First-principles data

Crystal & Space group & System & Method & Remark & Result \\
\hline
SrMg2Ti2O7 & Imm2 & neutral vacant titanium site, 24-atom cell & AM05 & doubtful: the moment doesn't fit the electron count, so bands are partly filled on this k-mesh & net spin magnetic moment per cell 0.745 μ_B; largest atomic spin magnetic moment 0.391 μ_B \\
(100)-oriented Ti2TaAl9 surface & C2/m & 13.7 Å film & r2SCAN & - & DOS within ~0.2 eV of EF 0.524 states/eV per atom \\
(010)-oriented K2SrCd2O4 surface & C2/m & 7.4 Å film & HISS & - & computed E_gap 3.4 eV \\
(100)-oriented MgCoGe surface & P4/nmm & 5.8 Å film & r2SCAN & - & DOS within ~0.2 eV of EF 0.818 states/eV per atom \\
Y2FeIrGa4 & Amm2 & - & PBEsol & not the ground state & E_f -0.6 eV/atom \\
Y9Al3SO2 & P-3m1 & - & SevenNet-0 (machine-learned potential) & - & GH 29.67 GPa; modulus of elasticity (Hill average) 78.34 GPa; ω_max(Γ) of the simulation cell 383.8 cm⁻¹; mixing energy relative to Y3AlO and Y3AlS in the Pm-3m structure 3.157 meV atom⁻¹; polycrystalline Poisson's ratio ν (Hill average) 0.320; isotropic aggregate VP 5.012 km/s \\
RbLiCl2 & P4/nmm & neutral interstitial chlorine, 32-atom cell & r2SCAN+rVV10 & - & net spin magnetic moment per cell 1 μ_B; largest atomic spin magnetic moment 0.511 μ_B \\
(110)-oriented MgScZrIr surface & F-43m & 14.1 Å film & PBEsol & - & computed E_gap 0.0 eV \\
karrooite (magnesium dititanate) & Cmcm & antimony-on-titanium substitution, 1 in 12 & PBEsol & - & net spin magnetic moment per cell 0.947 μ_B; largest atomic spin magnetic moment 0.115 μ_B \\
SiSn & C2 & neutral vacant silicon site (site 1 of 3), 30-atom cell, Sn-rich & PBEsol & doubtful: a label or description may not fit the structure that was computed & energy of formation 2.0 eV \\
Pt4Pd3Al & C2/m & Cd substituting for Al, 1 in 4 & HISS & - & DOS within ~0.4 eV of EF 0.669 states/eV per atom \\
Mg3NbCo8 & P3m1 & neutral vacant magnesium site (next to 12 Co, 1 Mg and 3 Nb), 36-atom cell & PBEsol & - & DOS within ~0.4 eV of EF 1.185 states/eV per atom; spin polarisation in the vicinity of the Fermi level -41.02 %; largest atomic spin magnetic moment 1.332 μ_B \\
NiGa3 & P42/mnm & - & PBEsol & - & volume 16 Å³/atom \\
W2SSeTe2 & P3m1 & bismuth-on-selenium substitution, 1 in 4 & SOGGA11 & - & computed largest Eg near the Fermi energy 0.432 eV; computed energy of the lowest unoccupied state relative to the highest occupied state 0.000 eV \\
(0001)-oriented Ir3Rh surface & P63/mmc & 6.6 Å film & PBEsol & - & surface formation energy 2.7 J/m2 \\
TaMo2Si6 & C222 & neutral vacant tantalum site, 36-atom cell, from the pure elements & HSE06 & doubtful: it includes the strain energy of another functional's geometry & energy of formation 3.5 eV \\
Sc6IrO12 & R-3 & neutral antisite iridium on the scandium sublattice, 38-atom cell, from the pure elements & PET-OMat-S (machine-learned potential) & - & energy of formation 8.0 eV \\
NiC4N2H8O4 & C2/m & - & HSE06 & - & computed E_gap 3.5 eV \\
Ga3Al5P8 & R3m & neutral Al-on-P antisite (site 7 of 8), 48-atom cell & HSE06 & - & computed largest Eg near the Fermi energy 0.686 eV; computed energy of the lowest unoccupied state relative to the highest occupied state 0.000 eV \\
Ta2WMoSe8 & P1 & neutral antisite molybdenum on the selenium sublattice (site 7 of 8), 24-atom cell, from the pure elements & TM & doubtful: it includes the strain energy of another functional's geometry & energy of formation 4.1 eV \\
La3TiSb5 & P63/mcm & arsenic-on-antimony substitution (8-fold site), 1 in 20 & HSE06 & - & DOS within ~0.4 eV of EF 0.245 states/eV per atom \\
LaAgSb & P63/mmc & bismuth-on-antimony substitution, 1 in 12 & HSE06 & doubtful: it includes the strain energy of another functional's geometry & substitutional energy 0.5 eV \\
(010)-oriented Zr2AlSi2 surface & C2/c & 7.8 Å film & PBEsol & - & surface formation energy 1.9 J/m2 \\
Cd4HgTe5 & Cm & neutral vacant tellurium site (site 4 of 5), 30-atom cell, from the pure elements & PBEsol & - & energy of formation 1.9 eV \\